Formula  Space group  Method  Maximum local moment m$_{max}$ [μ_B]  Saturation magnetic polarisation J$_{s}$ [T]  Absolute DOS spin polarization at E$_{F}$ [%]  Lowest energy among non-FM spin configurations, referenced to FM [meV per magnetic atom]
RuV2O5  R-3m  r2SCAN+U  1.47  0.00  0.00  -9